Computed values

| crystal | space group | theory | result |
|---|---|---|---|
| Ba4AgSb3O12 | Im-3m, No. 229 | DFT-r2SCAN | silver electric field gradient (Vzz) 0.00 ×10²¹ V/m²; barium electric field gradient (Vzz) 0.24 ×10²¹ V/m²; ηQ(Ba) 0.00; magnitude of the Ba quadrupole coupling constant 1.39 MHz; highest ν_NQR(Ba) 0.695 MHz; antimony electric field gradient (Vzz) -31.0 ×10²¹ V/m² |
| LaMgIn2 | P4/mmm, No. 123 | DFT-r2SCAN | lanthanum electric field gradient (Vzz) -2.41 ×10²¹ V/m²; ηQ(La) 0.00; magnitude of the La quadrupole coupling constant 12.0 MHz; highest ν_NQR(La) 2.58 MHz; magnesium electric field gradient (Vzz) 0.54 ×10²¹ V/m²; ηQ(Mg) 0.00 |
| La8Zn2Si | C2/m | DFT-r2SCAN | zinc electric field gradient (Vzz) -2.30 ×10²¹ V/m²; ηQ(Zn) 0.69; magnitude of the Zn quadrupole coupling constant 6.77 MHz; highest ν_NQR(Zn) 1.88 MHz; silicon electric field gradient (Vzz) 2.48 ×10²¹ V/m²; ηQ(Si) 0.51 |
| Tb3NiSi2 | Pnma | DFT-r2SCAN | nickel electric field gradient (Vzz) 7.93 ×10²¹ V/m²; ηQ(Ni) 0.45; magnitude of the Ni quadrupole coupling constant 31.1 MHz; highest ν_NQR(Ni) 16.0 MHz |